r2SCAN ΔSCF on r2SCAN+rVV10 geometries gives a C atom (in CH3; bonded to 3 H, and to Si of the surface) of reacted InMe3 (split into C2H6BrIn (with Br from the slab, with no bond to the surface) and CH3 (on Si)) on Br-terminated Si(100)-(2×1) (one Br per dimer atom) (θ = 0.85 nm⁻²) (remark: not checked against measurements; other products may be lower) a C 1s BE shift relative to C coordinated to 3 H and one In in trimethylindium (TMI) vapor of -0.82 eV, a ΔEIS(C 1s) relative to C bonded to 3 H and In in gaseous InMe3 of 0.83 eV and a final-state component of the C 1s XPS shift relative to C with 3 H and In neighbors in gaseous trimethylindium of -1.65 eV.
harmonic transition-state theory on rev-vdW-DF2 gives the surface reaction Ni(CH₂CHCH₂)₂* → Ni(CH₂CHCH₂)(CH₂CCH₂)* + H* on nickel-terminated δ-Ni₂Si(100) (axes b < a < c) precovered with 13.4 silicon atoms/nm² (1.05 nm² of surface per periodic cell) (remark: this method missed its lab check on clean surfaces' barriers; the surface itself rearranges; the barrier may be far too high, as the path may not begin at the reactant's lowest pose; DFT didn't follow the whole path; may be too fast, as any rise to the separated fragments isn't counted) a log10(kf/s⁻¹) at 200 °C of -3.2, a log10(kf/s⁻¹) at 300 °C of -0.5 and a log10(kf/s⁻¹) at 400 °C of 1.4.
HSE06 gives the Si_C–Ti_Si pair in 4H-silicon carbide (4H polytype, charge -1, spin 1/2, on the quasi-cubic site of C and the quasi-cubic site of Si, about Cs symmetry, nucleus: Si with 3 C at 1.88 to 1.89 Å and 1 Si at 2.17 Å, 3.82 Å from the atom with the most spin, mean of 2 alike) (remark: the isotropic part lacks core polarization) a ²⁹Si isotropic hyperfine coupling constant of -20.7 MHz and an A_dip(²⁹Si) (A∥ = A_iso + 2A_dip) of -1.06 MHz.
PBEsol on r2SCAN geometries predicts that vacancy-mediated Re diffusion in niobium trialuminide (NbAl₃) (space group I4/mmm, No. 139) (Re substituting for Al together with an Al vacancy as the initial state, whose lowest-energy solute-vacancy complex places Re on an Nb site) (remark: not checked against measurements; an upper bound; activation energies built on it missed their lab check) has a migration barrier within the (001) plane of 1.46 eV, an upper limit on the migration energy for diffusion in all three dimensions of 1.89 eV and an E_saddle,max (solute hops) − E_min (solute–vacancy pair) of 1.37 eV.
PBEsol ΔSCF on r2SCAN+rVV10 geometries gives an N atom (in C8H25N4Zr; bonded to H, 2 C and Zr) of reacted Zr(NMe2)4 (turned into C8H25N4Zr (with H from the slab, on O)) on amorphous Al₂O₃ surface at a coverage of 7.2 OH per nm² (θ = 0.45 nm⁻²) (remark: its lab check passed, but had no case like this; one small patch, and a learned potential made the glass; the surface is metastable, as it has a lower form; other products may be lower) a BE(N 1s) relative to E_vac of the surface prior to adsorption (single-line experimental calibration) of 404.44 eV.
r2SCAN predicts that Os_Ti in rutile titanium dioxide (μ_tot(q = +3) = 1 μB, μ_tot(q = +2) = 2 μB) (remark: depends on the cell's size; such energies were too low in their lab check) has an Eem^vert (e⁻ capture, initial q = +3) of 0.83 eV and a vertical photoionization energy for electron emission from charge state +2 of 2.09 eV.
r2SCAN+rVV10 gives the etch step (*O)2SiCl2 + HCl(g) + H2O(g) → (*O)SiCl3 + *OH + H2O(g) (HCl breaking the Si-O back bond, with H2O as the proton's relay; once the site has reacted with 1 HCl) on α-cristobalite SiO₂(101) slab terminated with Cl at an areal density of 4.9 nm⁻² (computational cell spanning 1.63 nm² in the surface plane) a highest occupied orbital energy of the initial slab on the absolute vacuum scale of -8.29 eV, a vacuum-aligned LUMO level of the starting slab of -1.85 eV and a dipole change Δμ per cell along the outward surface normal (TS minus starting surface) of 0.15 e Å.
DD-RSH-CAM predicts that Gd_Mg in ordered Mg₀.₇₅Cd₀.₂₅Te (space group P4̄3m, No. 215) (alloy with ordered site occupancies) (remark: the carriers may be the host's own; this method missed its lab check) has a maximum stable charge state of 1 e.
rev-vdW-DF2 predicts that the bond-breaking step HCOOH* → CHOH* + O* on chlorine-precovered rhodium (211), 5.6 Cl nm⁻² (1.07 nm² of surface per periodic cell) (remark: this method missed its lab check on clean surfaces' barriers; the barrier may be too high, as the path starts above the reactants' lowest state) has an activation energy (Ea) relative to the adsorbed reactant state of 1.60 eV, a reverse activation barrier from the separately adsorbed products of 0.86 eV, an ETS relative to the gas-phase reactant of 1.03 eV and a transition-state energy relative to that on the clean surface, both referenced to the gas phase of 1.13 eV.
PBEsol on r2SCAN+rVV10 geometries predicts that a shorted capacitor of polar (Pca21) Hf0.5Zr0.5O2 (111) between Rh(111) electrodes (6 cation planes thick, ordered alloy, fcc Rh strained to fit the film, abrupt single-domain model, polarization counted from cubic fluorite, with 1/2 O added and 1/2 H added for each outermost cation at its top interface, polarized away from the top interface) (remark: not checked against measurements) has a Φn(top interface) − Φn(stoichiometric top interface) of 0.22 eV.
r2SCAN+rVV10 gives Hf₀.₅Zr₀.₅O₂ in the polar orthorhombic Pca2_1 structure with Gd replacing 6.25% and Ti replacing 3.12% of the cations, charge-balanced by vacancies on 1.56% of the O sites (cell and ions relaxed to zero stress, single Zr₁₅Hf₁₄Gd₂TiO₆₃ SQS cell, single-domain state, 1 along the long axis, 3 along P measured from the fluorite phase) (remark: not checked against measurements; uncertain, as one strain is very soft; functionals disagree widely) a 33 component of the piezoelectric strain tensor d of -1.7 pm/V.
transition-state theory on HSE06-D3(BJ)//r2SCAN+rVV10 with a ωB97M-V cluster correction gives the reaction F* + H* → HF(g) (recombinative desorption) at neighbouring atoms of two dimers in one row (Ge-F and Ge-H) on otherwise H-covered Ge(001)-2×1 (2.56 nm² cell) (remark: r2SCAN+rVV10 missed its lab check on barriers; the products lie above the transition state) a log10(k/s⁻¹) at 300 °C of -4.6, a log10(k/s⁻¹) at 400 °C of -2.0 and a log10(k/s⁻¹) at 500 °C of 0.0.
LAK on r2SCAN geometries predicts that an O atom (neighbours Ga at 1.77 Å (which has 4 O), Ga at 1.90 Å (5 O), Ga at 1.97 Å (6 O); 2.58 Å from the defect) at interstitial H (charge -1; as H on metal; nearest metals Ga at 1.6 Å, Ga at 2.0 Å, Ga at 3.1 Å, Ga at 3.6 Å and Ga at 3.6 Å) in amorphous-phase Ga₂O₃ (remark: such values missed their lab check; a learned potential made the glass; usually not the lowest form at this charge) has an oxygen-17 quadrupolar coupling C_Q of 4.73 MHz and a quadrupolar asymmetry parameter ηQ of 0.68.
transition-state theory with Eckart tunneling on ωB97M-V//ωB97X-D3(BJ) predicts that the gas-phase protolysis Ta((CH3)3CN)(N(CH3)2)3 + (CH3)2NNH2 → Ta(CH3N(CH3)NH)((CH3)3CN)(N(CH3)2)2 + HN(CH3)2 (remark: this method missed its lab check on rates) has a log10 of the high-pressure-limit rate constant (cm³ molecule⁻¹ s⁻¹) at 100 °C of -18.9, a log10 of the high-pressure-limit rate constant (cm³ molecule⁻¹ s⁻¹) at 200 °C of -18.5, a log10 of the high-pressure-limit rate constant (cm³ molecule⁻¹ s⁻¹) at 300 °C of -18.2 and a log10 of the high-pressure-limit rate constant (cm³ molecule⁻¹ s⁻¹) at 400 °C of -17.9.
HSE06 on r2SCAN geometries (VASP) gives O on Sb's site at the antiphase boundary on (110) in gallium antimonide (GaSb) (space group F4̄3m, No. 216) (in the q = +1 charge state) (remark: not checked against measurements; the charge may not stay on the guest; may be too low, as whole planes slid) an E_seg at the site nearest the fault plane, negative for binding of 0.406 eV and a segregation energy at the lowest-energy site near the fault (negative = bound) of -0.072 eV.
r2SCAN predicts that an O atom (bonded to 2 In and 1 Zn; 2.90 Å from the defect) at an O vacancy holding one H (charge -1; as H on metal; the missing O was bonded to 4 In; nearest metals In at 1.7 Å, In at 1.8 Å, In at 2.2 Å, In at 2.4 Å and Zn at 3.2 Å) in non-crystalline In–Ga–Zn oxide with [In]:[Ga]:[Zn] = 5:1:3 (remark: such values missed their lab check; a learned potential made the glass; it may ionize in a larger cell; metals trap two of the electrons, and in HSE06 such forms are almost never as stable as charge +1; the sign means little, as η is near 1) has an oxygen-17 quadrupolar coupling C_Q of 4.48 MHz and a quadrupolar asymmetry parameter ηQ of 0.93.